{"formula": "InAlAs₂", "sg": "P3̄m1", "xc": "DFT-PBEsol", "remark": "doubtful", "DOS near E_F (about ±0.4 eV) [states/eV per atom]": 0.391}
{"formula": "NiFe(112̄0)", "sg": "P6̄m2", "case": "6.2 Å thick film", "xc": "DFT-PBEsol", "work function [eV]": 4.36}